Calculated properties

* N2 adsorbed on Ru(0001) precovered with 0.6 cymene per nm², 1.59 nm² cell, cymene: p-cymene: RPBE//rev-vdW-DF2 (remark: the same calculation in rev-vdW-DF2 missed its lab check on clean surfaces; the clean surface's cell may differ in width) adsorption energy penalty vs. the clean surface (positive = weaker binding) 0.05 eV
* NH$_2$NH* on (CH$_3$)$_3$CN-precovered Mo(321), 3.0 (CH$_3$)$_3$CN nm⁻², in-plane cell area 1.67 nm²: optB88-vdW//rev-vdW-DF2 (remark: the same calculation in rev-vdW-DF2 missed its lab check on clean surfaces; the layer rearranges into a lower form than its reference; the search may have missed a lower arrangement of the layer; the clean surface's cell may differ in width) adsorption energy penalty vs. the clean surface (positive = weaker binding) 0.32 eV